Computed values

pristine Cu(111), one impact of a neutral 50 eV Ar atom, target at 0 K, bombarded at 30° to the normal, line of incidence 0.53 and 1.92 Å from two Cu atoms in the top surface plane, when the incident particle experiences the largest force by PBEsol on r2SCAN geometries (remark: not checked against measurements; one trajectory, not a mean) → potential energy (relative to the slab at rest and the projectile far away) 27.48 eV